compound; space group; system; functional; remark; mean lateral strain ε_lat [%]
tetragonal Al3NAs2; I-4m2; uniaxial strain ε = -0.75% along [110]; DFT-r2SCAN; -; 0.257
rhombohedral InFeB2O6; R-3; uniaxial strain ε = +1% along [11-20]; DFT-HSE06; not the ground state; -0.330
tetragonal FePt2Ni intermetallic; P4/mmm; uniaxial strain ε = -2.25% along [001]; DFT-r2SCAN; -; 0.828
Cd4SnSe5; I4/mmm; -1% uniaxial strain along [110]; DFT-r2SCAN; -; 0.289
rhombohedral ordered In0.6Ga0.4P0.6Sb0.4; R3m; uniaxial strain ε = +2% along [1-100]; DFT-r2SCAN; -; -0.473
Ni2B; I4/mcm; -1.2% uniaxial strain along [001]; DFT-r2SCAN; -; 0.338
tetragonal ordered Mg0.5Zn0.5O; P4/mmm; uniaxial strain ε = +3% along [110]; DFT-r2SCAN; -; -0.850
tetragonal strontium palladium gold silicide SrPdAuSi2; I-4m2; uniaxial strain ε = +2.4% along [110]; DFT-r2SCAN; -; -0.814
tetragonal RuAl2 intermetallic; I4/mmm; uniaxial strain ε = -2.25% along [110]; DFT-r2SCAN; -; 0.552
trigonal Sn2GeSi9; P3m1; uniaxial strain ε = +1.2% along [0001]; DFT-r2SCAN; -; -0.173
rhombohedral ordered SnS0.2Se0.6Te0.2; R3m; uniaxial strain ε = +0.75% along [0001]; DFT-r2SCAN; -; -0.207
tetragonal EuAgSeF; P4/nmm; uniaxial strain ε = +1% along [110]; DFT-PBEsol; -; -0.342